Calculated properties

a parallel bilayer of CdI2-type ZnBr2 on SnS2 in AbC BcA stacking, sites lettered from the bottom, anions in capitals, strained to a common lattice by HSE06-D3(BJ) on r2SCAN+rVV10 geometries (remark: not checked against measurements) → change in electrostatic potential from the bottom vacuum to the top vacuum 65.9 mV